* PtSn4 (Ccce): r2SCAN near-Fermi-level density of states (DOS, window half-width ≈ 0.2 eV) 0.284 states/eV per atom
* cubic Pb2GaNbO6 (Fm-3m, no. 225): HSE06 volume per atom 12.5 Å3/atom
* rhombohedral lutetium sesquisulfide (R-3m, no. 166), (0001) biaxial strain, ε = -1%: MS1 conduction-band effective mass 0.59 m_0
* orthorhombic Ti2FeIr2CuGa2 (I222, no. 23): r2SCAN near-Fermi-level density of states (DOS, window half-width ≈ 0.4 eV) 0.310 states/eV per atom